DFT results

Cu3InO2 (R-3m, #166) by PBEsol => density of states within about 0.4 eV of the Fermi level 0.114 states/eV per atom
ordered Ta0.2Nb0.8N (Amm2, #38), C_N defect (site 3 of 5), with 10% carbon by LAK => density of states within about 0.4 eV of the Fermi level 0.255 states/eV per atom
PdPtSi (I-4m2, #119) by PBE => density of states within about 0.4 eV of the Fermi level 0.394 states/eV per atom
HfN6Ti4Zr (P-1, #2), neutral O_i defect, 24-site supercell by PBEsol (remark: doubtful: it relaxed to a cell whose proportions differ from the given one's by over 8%) => density of states within about 0.4 eV of the Fermi level 0.353 states/eV per atom
Al2Mo2NbRu2W (P-4m2, #115) by SCAN => density of states within about 0.4 eV of the Fermi level 0.823 states/eV per atom
Ge3LaNb (P6_3/mmc, #194) by PBEsol => density of states within about 0.4 eV of the Fermi level 0.406 states/eV per atom, shear modulus (Hill average) 66.31 GPa, Young's modulus (Hill average) 164.2 GPa, elastic constant C11 193.2 GPa, elastic constant C12 62.52 GPa, elastic constant C13 60.52 GPa
BiFe6Pb (P-6m2, #187) by PBEsol => density of states within about 0.4 eV of the Fermi level 0.649 states/eV per atom, spin polarisation near the Fermi level -9.46 %, largest spin moment on one atom 2.445 μB
AgAlCo (P3m1, #156), Cd_Ag defect, 1-in-9 replacement by PBEsol => density of states within about 0.4 eV of the Fermi level 0.765 states/eV per atom, spin polarisation near the Fermi level -38.23 %, net spin moment of the cell 8.393 μB, largest spin moment on one atom 1.085 μB
1T-S2Ti, Sc_Ti defect, doped with 25% scandium and biaxially strained by +3% in the (0001) plane by LDA => density of states within about 0.4 eV of the Fermi level 0.240 states/eV per atom
CHf2N (P-3m1, #164), neutral V_Hf defect, 36-site supercell by optB88-vdW => density of states within about 0.4 eV of the Fermi level 0.290 states/eV per atom
ZrTi3Si8 (Amm2), Ge substituting for Si (next to 2 Si, 4 Ti and 2 Zr), 1 in 24 by r2SCAN => density of states within about 0.4 eV of the Fermi level 0.267 states/eV per atom
Hf2Ti3N5 (Immm) by LAK => density of states within about 0.4 eV of the Fermi level 0.383 states/eV per atom
GeLi2Zn (F-43m, #216), In_Zn defect, 1-in-8 replacement by r2SCAN (remark: doubtful) => density of states within about 0.4 eV of the Fermi level 0.137 states/eV per atom
Hf5N6Ti (P-3m1, #164) by r2SCAN => density of states within about 0.4 eV of the Fermi level 0.310 states/eV per atom
Zr3MoC4 (C2/m) by SCAN => density of states within about 0.4 eV of the Fermi level 0.318 states/eV per atom
Fe7Ni (Cmmm, #65), neutral V_Ni defect, 32-site supercell by PBEsol => density of states within about 0.4 eV of the Fermi level 1.035 states/eV per atom, spin polarisation near the Fermi level -1.00 %, net spin moment of the cell 67.36 μB, largest spin moment on one atom 2.482 μB